{"formula": "NH2 over fluorinated c-In2O3(111) (bixbyite, 3.4 F_br per nm²)", "case": "molecularly adsorbed at 0.56 per nm²", "xc": "r²SCAN+rVV10", "shortest bond from adsorbate N to surface In [Å]": 2.25, "shortest hydrogen bond (N-H···F, from the adsorbate's H to the acceptor) [Å]": 2.00, "largest change in N-H bond length on adsorption [Å]": -0.008}